Simulation summary

formula  space group  case  functional  remark  result
cubic gallium monophosphide  -  Au interstitial defect (Auᵢ), atoms exchanged with reservoirs of the pure elements  HSE06  a lower state may be missing; not checked against measurements  ΔHf (EF = E_VBM + Eg/2) 3.19 eV; stable charge state q at midgap EF 1 e; charge-state +1 formation energy (EF at the VB maximum) 2.06 eV; charge-state -1 formation energy (EF at the VB maximum) 5.15 eV
gaseous SbCl3(thf)  -  name: trichloro(tetrahydrofuran)antimony  G0W0@ωB97X-D3(BJ)//ωB97X-D3(BJ)  -  electron binding energy of occupied level 1, numbered downward from the highest with degenerate levels taken together 10.0 eV
Si3N4 on the polar faces of Al0.25Ga0.75N  -  N atom (bonded to 1 H at 1.02 Å, 1 Si at 1.71 Å and 1 Ga at 1.89 Å; 3.9 Å from the defect's centre; 1.2 Å into the amorphous Si3N4 from the interface at the metal face (0001) of Al0.25Ga0.75N) at interstitial H (charge -1; 0.9 Å into the amorphous Si3N4 from the interface at the metal face (0001) of Al0.25Ga0.75N) in a stack  HSE06  one small model of the interface; a bond of the stack has broken  ground-state IAO charge of N -1.00 e
reaction Ir(EtCp)(cod)* → Ir(cyclo[C(CHCH3)CHCHCHCH])(cod)* + H* on Ir(111) precovered with 5.6 CO per nm²  -  1.61 nm² cell, cod: 1,5-cyclooctadiene  RPBE//rev-vdW-DF2  the barrier may be too high, as the path starts above the reactants' lowest state; only an estimate, as no saddle converged; the reactant is unbound in this method, so this means little  reaction barrier measured from the adsorbed reactant 1.23 eV
amorphous In-Zn oxide (In:Zn = 5:1)  -  O atom (of a hydroxyl; neighbours Zn at 2.04 Å (which has 4 O), In at 2.25 Å (6 O), In at 2.37 Å (6 O); H at 0.969 Å; 0.97 Å from the defect) at interstitial H (charge +1; as a hydroxyl; nearest metals Zn at 2.3 Å, Zn at 2.3 Å, In at 2.5 Å, In at 2.6 Å and In at 2.7 Å), 1 eV broadening, energy scale calibrated to ZnO's measured peak  LAK with a full core hole on r²SCAN geometries  not checked against measurements; a learned potential made the glass  peak absorption cross section at the oxygen K edge (1st peak out of 2) 1.73 Mb; O K-edge XAS peak cross-section (peak 2 of 2) 1.03 Mb
Cu₂Al₃  P3̄m1, trigonal  free-standing 1.23 nm thick (11-20) film, thickness of 6 atomic planes  r²SCAN  -  g(EF), electronic density of states per atom at the Fermi level 0.254 states/(eV atom)
alpha-quartz SiO2  P3221  Sn on Si's site next to interstitial H, net spin 1 μB at charge 0 and 0 μB at charge -1  HISS  it has rearranged away from the named sites; the carrier changes its orbital on the way; from an extrapolated curve; such barriers missed their lab check, and real ones can be far lower  electron capture barrier Eb (classical, CCD, initial charge state q = 0) 1.36 eV
bare β-Ga2O3(010)  -  etch step SOCl2(g) → Cl (on 2 Ga) + SOCl (on 1 Ga and 1 O) (SOCl2 breaking its S-Cl bond), 1.37 nm² cell  RPBE//r²SCAN+rVV10  not checked against measurements; the surface is metastable, as it has a lower form  reactant adsorption energy (negative if bound) -0.10 eV; E(product) − E(separated reactants) -1.44 eV